diffusion of the Si vacancy along the (101) twin boundary in MnP-type NiSi by RPBE (remark: not checked against measurements) -> segregation energy from the same defect in bulk NiSi (negative if bound) 0.08 eV